r2SCAN+rVV10 run on α-In2Se3/α-In2Se3 bilayer (top layer fourfold side down, bottom layer fourfold side up) undergoing interlayer translation from AcBbA BcCaB to AcBbA CaAbC, ε_biaxial = +1%, registry given bottom first, anions in caps (remark: not checked against measurements) finished: magnitude of the electrostatic potential step across a lone α-In2Se3 layer on this lattice = 1.345 V, second-order 2D elastic constant C11 of a single sheet = 72.0 N/m, second-order 2D elastic constant C12 of a single sheet = 27.3 N/m